First-principles data

According to PBE0-D3(BJ), the gas-phase reaction HfCpCl3 → HfCpCl2 + Cl has a Hf-Cl bond length to the leaving ligand in the reactant of 2.337 angstrom, a total WMBO to the leaving ligand of 1.01, a compliance-based force constant of the bond that breaks of 229 N/m, a Bader fragment charge of the leaving ligand before dissociation of -0.64 e and an unrelaxed electronic dissociation energy of 526 kJ/mol.
At the PBE0-D3(BJ) level, the gas-phase reaction HfCl3(NEtMe) → HfCl2(NEtMe) + Cl shows a Hf-Cl bond length to the leaving ligand in the reactant of 2.336 angstrom, a total WMBO to the leaving ligand of 0.97, a compliance-based force constant of the bond that breaks of 233 N/m, a Bader fragment charge of the leaving ligand before dissociation of -0.65 e and an unrelaxed electronic dissociation energy of 539 kJ/mol.